Calculated properties

Task: estimate the r2SCAN result for an O atom (bonded to 2 In and 2 Zn; 2.77 Å from the defect) at interstitial H (charge -1; as H on metal; nearest metals In at 1.8 Å, In at 2.0 Å, Ga at 2.7 Å, Zn at 2.7 Å and Zn at 3.0 Å) in amorphous InGaZnO4 (remark: not checked against measurements; a learned potential made the glass; usually not the lowest form at this charge; includes a lasting rearrangement of the glass; without the cell's charged background, about 0.2 eV higher per unit of positive charge; with the core hole its sign may differ).
Answer: O 1s binding energy shift in the initial-state approximation, relative to the O mean in the pristine film -0.26 eV and initial-state oxygen 1s core-electron binding energy minus that of the same atom without the defect 0.04 eV